Simulation summary

WPtS₃Se (P3m1) was studied in r2SCAN (remark: doubtful: it includes the strain energy of another functional's geometry), where its energy of formation equals -0.44 eV per atom.
Within r2SCAN+rVV10, Nb2CoAl4 (Cm) (spins ferromagnetic) (remark: doubtful: it includes the strain energy of another functional's geometry) is found to have an energy of formation of -0.26 eV per atom.
sulfur dioxide (SO₂) (Aea2) was studied in HSE06+D3(BJ) (remark: doubtful: it includes the strain energy of another functional's geometry), where its energy of formation equals -1.13 eV per atom.
CaPdAl4 (Cmcm) was studied in PET-OMat-S (machine-learned potential), where its energy of formation equals -0.49 eV per atom.
Within HSE06, Ge4RuP4 (P1) is found to have an energy of formation of -0.31 eV per atom.
Within MS2, Li₂CdSiS₂Se₂ (Pc) (remark: doubtful: it includes the strain energy of another functional's geometry) is found to have an energy of formation of -0.95 eV per atom.
Within mBEEF, MoInO₄ (P-3m1) (remark: doubtful: it includes the strain energy of another functional's geometry) is found to have an energy of formation of -2.00 eV per atom.
Within N12, VRu₃ (I4/mmm) is found to have an energy of formation of -0.04 eV per atom.
Within MACE-MPA-0 (machine-learned potential), Zn₄InAlO₇ (P6₃/mmc) is found to have an energy of formation of -1.90 eV per atom.
Within HSE06, La₂Ag₂Cu (C2/m) is found to have an energy of formation of -0.24 eV per atom.
Within PBEsol, Sr₃PtAl₂InSi₂ (Amm2) is found to have an energy of formation of -0.54 eV per atom.
WMoPt₂ (Cmmm) was studied in BEEF-vdW, where its energy of formation equals -0.18 eV per atom.
Li₅CuO₂Te (P4/mmm) was studied in MACE-MPA-0 (machine-learned potential), where its energy of formation equals -1.38 eV per atom.
Within HSE06, Mg₄Pt₃In (P4/mmm) (remark: doubtful: it includes the strain energy of another functional's geometry) is found to have an energy of formation of -0.77 eV per atom.
Within r2SCAN, In₃Al₂N₂P₃ (R3m) is found to have an energy of formation of -0.38 eV per atom.
Within HSE06, SrHg₅Bi₄ (P-3m1) (remark: doubtful: it includes the strain energy of another functional's geometry) is found to have an energy of formation of -0.09 eV per atom.
CaZr₂Mo (P4/mmm) was studied in r2SCAN, where its energy of formation equals 0.14 eV per atom.
Within MACE-MPA-0 (machine-learned potential), Cr₂Mo₅ (C2/m) is found to have an energy of formation of 0.07 eV per atom.
Within PET-MAD-S 1.6 (machine-learned potential), In₃Ga₃N₂As₄ (P3m1) is found to have an energy of formation of -0.22 eV per atom.
Within r2SCAN, Nb2CrMn3Co6 (C2/m) is found to have an energy of formation of -0.14 eV per atom.
Within r2SCAN, Ru2AgSn4 (R-3m) is found to have an energy of formation of 0.02 eV per atom.
Sn₃Ge₅S₈ (Cm) (Cm ordering, 38% unlike pairs) was studied in MACE-MPA-0 (machine-learned potential), where its energy of formation equals -0.27 eV per atom.
Within WC, In₃Al₄AsBi₆ (R3m) (remark: doubtful: it includes the strain energy of another functional's geometry) is found to have an energy of formation of 0.06 eV per atom.
Ni₃Au (I4/mmm) was studied in MACE-MPA-0 (machine-learned potential), where its energy of formation equals 0.10 eV per atom.